monoclinic Li2AcPuSe4 (P2/m, monoclinic) | r2SCAN+rVV10 | nearest-neighbour bond length d(Li–Se) 2.85 Å | nearest-neighbour bond length d(Pu–Se) 2.94 Å | nearest-neighbour bond length d(Ac–Se) 3.06 Å
cubic YAgPd6O8 (Pm-3, cubic) | r2SCAN | interband imaginary permittivity ε″ at 3 eV 9.6 | interband imaginary permittivity ε″ at 5 eV 3.4
tetragonal Mg2ZnN2 (I4/mmm, tetragonal) | r2SCAN shifted to the HSE06 gap | calculated absorption edge offset above Eg 0.47 eV | threshold energy for direct absorption of 10 per micrometer 3.00 eV | absorption coefficient at 589 nm from direct transitions 2.1 per μm | photovoltaic efficiency limit of a 0.5 μm film from direct optical transitions 18.9 %
triclinic C10H16O4 (P-1, triclinic) | r2SCAN+rVV10 | electron effective mass me* at 7° from a 1.2 m₀ | electron effective mass at 25° from [111] 3.4 m₀ | electron effective mass at 4° from [01−1] 4.6 m₀